r²SCAN+rVV10//rev-vdW-DF2 run on the reaction SiH3SiH2SiH2* → SiH3SiH2* + SiH2* on Si-terminated TaSi2(10-12) (remark: not checked against measurements) finished: reaction energy (each species adsorbed separately) = -0.72 eV
r²SCAN+rVV10//rev-vdW-DF2 run on *Ta(CH₃O)₂(NH) → *Ta(CH₃OH)(CH₃O)N on ε-TaN(10-11) (N-terminated) (remark: this method puts whole depositions too far uphill) finished: reaction energy (each species adsorbed separately) = 1.37 eV
rev-vdW-DF2 run on reaction MoH2Cp2* + H* → MoHCp2* + H2* on Mo(321) (remark: this method puts whole depositions too far uphill) finished: reaction energy (each species adsorbed separately) = -0.02 eV
optB88-vdW//r²SCAN+rVV10 run on bare TiN(100) surface, reaction SiMe2(tBu)(NMe2) → C8H20NSi* + H* (by C-H scission, on the surface's metal atoms; SiMe2(tBu)(NMe2) = (tert-butyl)(dimethylamino)dimethylsilane), 1.16 nm² surface unit cell (remark: not checked against measurements) finished: reaction energy (from the separated reactants to the adsorbed products) = -0.28 eV
optB88-vdW//rev-vdW-DF2 run on formation of MoCl* and NH* from Mo(NH)Cl* on the Mo/N-terminated (001) facet of β-phase Mo₂N (remark: this method puts whole depositions too far uphill) finished: reaction energy (each species adsorbed separately) = 0.53 eV
r²SCAN+rVV10 run on otherwise H-covered Si(001)-2×1, reaction GeCl2(g) → GeCl2* (addition to dangling bonds; the Ge atom bridges the two sites) at the two atoms of one dimer (bare Si and bare Si), 2.36 nm² cell (remark: not checked against measurements) finished: reaction energy (from the separated reactants to the product) = -1.91 eV
r²SCAN+rVV10//rev-vdW-DF2 run on reaction cyclo[CH₂CH₂CH₂CH₂CH]* → cyclo[CH₂CH₂CH₂CHCH]* + H* on Al-terminated RuAl(100) (remark: not checked against measurements) finished: reaction energy (each species adsorbed separately) = 0.57 eV
rev-vdW-DF2//r²SCAN+rVV10 run on clean monoclinic HfO₂(001) surface, etch step HCl(g) → Cl (on 2 Hf) + H (on 1 O) (HCl splitting its H-Cl bond, starting over Hf and O), surface unit cell of 1.06 nm² (remark: not checked against measurements; the surface is metastable, as it has a lower form) finished: reaction energy (from the separated reactants to the product) = -1.99 eV
optB88-vdW//rev-vdW-DF2 run on bond scission of adsorbed CH₃CCH that gives CH₃CC* and H* on iridium (111) (remark: not checked against measurements) finished: reaction energy (each species adsorbed separately) = 0.54 eV
RPBE//rev-vdW-DF2 run on reaction CoCp2* → Co(cyclo[CCHCHCHCH])(Cp)* + H* on Co/Si-terminated CoSi(100) (remark: this method puts whole depositions too far uphill) finished: reaction energy (each species adsorbed separately) = -0.05 eV
rev-vdW-DF2//r²SCAN+rVV10 run on Cu₂O(100) with bridging OH at an areal density of 5.6/nm², standing in for copper's native oxide, reaction O-H* + HfCl4 → O-HfCl3* + HCl at a full inhibitor layer of butylphosphonic acid (bound by BuPO3H2 + OH* → PC4H10O3* + H2O; 5.6 per nm²), less one molecule per cell,, 1.43 nm² surface unit cell (remark: not checked against measurements; the reference layer relaxed to a lower form) finished: reaction energy (from the separated reactants to the separated products) = 0.39 eV
rev-vdW-DF2//r²SCAN+rVV10 run on clean W(110) surface, reaction RuCpEt(CO)2 → Ru(C5H5)(CO)2* + Et* (RuCpEt(CO)2 = dicarbonyl(cyclopentadienyl)(ethyl)ruthenium), 1.13 nm² surface unit cell (remark: not checked against measurements) finished: reaction energy (from the separated reactants to the adsorbed products, with the surface annealed) = -5.03 eV
r²SCAN+rVV10//rev-vdW-DF2 run on COOH* → CO₂* + H* step on the Ni-terminated δ-Ni₂Si(100) slab (axes b < a < c) (remark: not checked against measurements) finished: reaction energy (each species adsorbed separately) = 0.00 eV
PBE0-D3(BJ) on r²SCAN+rVV10 geometries run on Si₂N₂O in the amorphous state, reaction Si-O + H2O → Si-OH + H-O of one molecule with one Si-O bond, one site picked for a low-lying TS, d(Si–O) = 1.63 Å, ∠Si–O–Si = 122°, attacked Si bound to 3 O + 1 N, leaving O to 2 Si (remark: the same calculation in r2SCAN+rVV10 missed its lab check on reaction energies; a learned potential made the glass; the attacked bond doesn't fully break) finished: reaction energy (from the free gas and the empty glass, negative if favourable) = -0.53 eV
r²SCAN+rVV10//rev-vdW-DF2 run on conversion of adsorbed CH₃NC(CH₃)N and adsorbed oxygen into adsorbed CH₃C(N)NCH₂ and adsorbed OH on Cu(111) (remark: not checked against measurements) finished: reaction energy (each species adsorbed separately) = 0.21 eV
HSE06-D3(BJ)//r²SCAN+rVV10 run on model SiOCH: methylated a-SiO₂, 2.8 Si-CH₃ nm⁻², 1.4 OH nm⁻², reaction O-H* + Ru(cymene)(chd) → O-Ru(chd)(cymene·H)* (Ru(cymene)(chd) = (1,3-cyclohexadiene)(p-cymene)ruthenium) at a full inhibitor layer of (dimethylamino)trimethylsilane (bound by SiMe3(NMe2) + H* → SiC3H9* + C2H7N; 0.7 per nm²), 1.45 nm² surface unit cell (remark: not checked against measurements; one patch of a glass that a learned potential made; the slab may have a lower form) finished: reaction energy (from the separated reactants to the adsorbed products) = 0.62 eV